DFT results

Q: What does LAK with a full core hole on r2SCAN geometries give for an O atom (neighbours Ga at 1.82 Å (which has 3 O), Ga at 1.89 Å (5 O), In at 2.10 Å (6 O); 2.7 Å from the defect) at an O vacancy (charge 0; the missing O was bonded to 3 Ga; nearest metals Ga at 1.4 Å, Ga at 1.6 Å, Ga at 2.3 Å, In at 3.2 Å and In at 3.7 Å) in a-InGaO (In:Ga = 1:2) (1 eV broadening, energy scale calibrated to ZnO's measured peak) (remark: not checked against measurements; a learned potential made the glass; includes a lasting rearrangement of the glass)?
A: The cross section at the 1st of 4 maxima in the O K-edge NEXAFS spectrum is 0.69 Mb, the O K-edge XAS peak cross-section (peak 2 of 4) is 0.81 Mb, the O K-edge absorption cross section at the 3rd of 4 peaks is 1.01 Mb and the cross section at the 4th of 4 maxima in the O K-edge XANES is 0.48 Mb.

Task: estimate the LAK with a full core hole on r2SCAN geometries result for an O atom (neighbours Ga at 1.81 Å (which has 4 O), Zn at 1.89 Å (4 O), Zn at 1.93 Å (4 O)) in a-InGaZnO4 (low density, 4.75 g/cc) (defect-free, quenched sample 8, 1 eV broadening, energy scale calibrated to ZnO's measured peak) (remark: not checked against measurements; a learned potential made the glass).
Answer: cross section at the 1st of 2 maxima in the O K-edge NEXAFS spectrum 0.89 Mb and O K-edge XAS peak cross-section (peak 2 of 2) 0.95 Mb

Q: What does LAK with a full core hole on r2SCAN geometries give for an O atom (of a hydroxyl; neighbours Zn at 2.04 Å (which has 5 O), In at 2.23 Å (5 O), In at 2.36 Å (6 O); H at 0.992 Å; 0.99 Å from the defect) at interstitial H (charge +1; as a hydroxyl; nearest metals Zn at 2.4 Å, In at 2.6 Å, Zn at 2.7 Å, In at 2.7 Å and In at 2.8 Å) in a-InZnO (In:Zn = 5:1) (1 eV broadening, energy scale calibrated to ZnO's measured peak) (remark: not checked against measurements; a learned potential made the glass)?
A: The oxygen K-shell absorption cross-section σ at the spectrum's only peak is 1.36 Mb.

Task: estimate the r2SCAN with a full core hole result for an O atom (neighbours Zn at 1.96 Å (which has 4 O), Zn at 2.05 Å (4 O), In at 2.22 Å (6 O), In at 2.24 Å (5 O)) in a-InZnO (In:Zn = 1:2) (defect-free, quenched sample 1, 1 eV broadening, energy scale calibrated to ZnO's measured peak) (remark: not checked against measurements; a learned potential made the glass).
Answer: cross section at the 1st of 2 maxima in the O K-edge NEXAFS spectrum 0.82 Mb and O K-edge XAS peak cross-section (peak 2 of 2) 0.89 Mb

Q: What does r2SCAN with half a core hole give for an O atom (of a hydroxyl; neighbours Ga at 2.19 Å (which has 6 O), In at 2.25 Å (5 O), In at 2.31 Å (6 O); H at 0.971 Å; 0.97 Å from the defect) at interstitial H (charge +1; as a hydroxyl; nearest metals Ga at 2.5 Å, In at 2.6 Å, Ga at 2.6 Å, In at 2.6 Å and Ga at 2.7 Å) in a-InGaO (In:Ga = 1:5) (1 eV broadening, energy scale calibrated to ZnO's measured peak) (remark: not checked against measurements; a learned potential made the glass)?
A: The cross section at the 1st of 4 maxima in the O K-edge NEXAFS spectrum is 1.19 Mb, the O K-edge XAS peak cross-section (peak 2 of 4) is 1.22 Mb, the O K-edge absorption cross section at the 3rd of 4 peaks is 0.85 Mb and the cross section at the 4th of 4 maxima in the O K-edge XANES is 0.43 Mb.

Q: What does LAK with a full core hole on r2SCAN geometries give for an O atom (neighbours Ga at 1.81 Å (which has 4 O), Zn at 2.06 Å (5 O), In at 2.23 Å (6 O), In at 2.31 Å (6 O); 2.72 Å from the defect) at an O vacancy (charge +2; the missing O was bonded to 1 In, 2 Ga and 1 Zn; nearest metals Zn at 2.4 Å, Ga at 2.5 Å, In at 2.8 Å, Ga at 2.9 Å and Ga at 3.5 Å) in amorphous In-Ga-Zn oxide (In:Ga:Zn = 3:2:1) (1 eV broadening, energy scale calibrated to ZnO's measured peak) (remark: not checked against measurements; a learned potential made the glass)?
A: The cross section at the 1st of 3 maxima in the O K-edge NEXAFS spectrum is 1.07 Mb, the O K-edge XAS peak cross-section (peak 2 of 3) is 0.81 Mb and the O K-edge absorption cross section at the 3rd of 3 peaks is 0.56 Mb.